Computed values

* C$_{34}$H$_{28}$N$_6$O$_2$ (P$\bar{1}$, no. 2): r2SCAN+rVV10 number of 2p electrons per nitrogen atom in filled states 3.6, centroid of the occupied N 2p PDOS (E$_{VBM}$ = 0) -3.14 eV